First-principles data

crystal	system	theory	remark	stable charge state q at E_F = E_V (amorphous In3GaZn2O8) [e]	q(E_F = E_CBM), a-In3GaZn2O8 [e]
missing O atom near the interface of amorphous Al2O3 with amorphous In3GaZn2O8	at a depth of 5.4 Å in amorphous In3GaZn2O8 from interface 1, with 3 In and 1 Zn nearest neighbors	TASK	one site in one model; shallow levels aren't counted; a nearby site is lower; a lower state of another sort isn't counted; a lower structure may be missing	2	0.00
O vacancy with 2 neighboring O replaced by 2 N, near the a-HfO2/a-In3GaZn2O8 interface	0.5 Å into the a-In3GaZn2O8 from interface 1	HISS	one site in one model; shallow levels aren't counted; the defect moves or rebonds away from this site; a nearby site is lower; a lower state of another sort isn't counted	4	-2